Simulation summary

rock-salt lithium chloride was studied in PBE0@PBE, where its theoretical smallest direct gap equals 8.674 eV. Experiment gives it a band gap of 9.5 eV (rock-salt, approximate).